DFT results

WC predicts that GaPO2S2 (P1) has an electron effective mass of 1.00 m_0.
HSEsol gives rubidium hydrosulfide (No. 160) (on the lattice of CsHS) a computed lowest direct bandgap of 3.762 eV.
r2SCAN+D3(BJ)-ATM predicts that Li2NaSe8S (No. 44) has an electronic DOS in a window of about ±0.4 eV centered on the Fermi energy of 0.261 states/eV per atom.
DFT (PBEsol) gives KRb3Se2 (No. 115) an elastic stiffness c13 of 10.12 GPa, an elastic stiffness c33 of 27.66 GPa, an elastic stiffness c44 of 6.30 GPa, a polycrystalline Poisson's ratio ν (Hill average) of 0.304, a v_L (polycrystal) of 2.875 km/s and a transverse wave speed c_T in a polycrystalline solid of 1.527 km/s.